When the reaction C7H5O2* + H* → PhCOOH at a full inhibitor layer of benzoic acid (bound by PhCOOH + OH* → C7H5O2* + H2O; 4.5 per nm²) on amorphous Al2O3 surface bearing 7.2 OH groups per nm² (surface cell area 1.11 nm²) is calculated with transition-state theory on rev-vdW-DF2//r2SCAN+rVV10 (remark: r2SCAN+rVV10 missed its lab check on layers' densities and losses; one patch of a glass that a learned potential made; the saddle may be that of another motion; the slab has a lower form), the kB T² d ln k_fwd/dT at 250 °C is 1.22 eV, the log10 k_fwd (k_fwd in s⁻¹) at 250 °C is 1.7 and the lg(k_rev/s⁻¹), T = 250 °C is 11.5.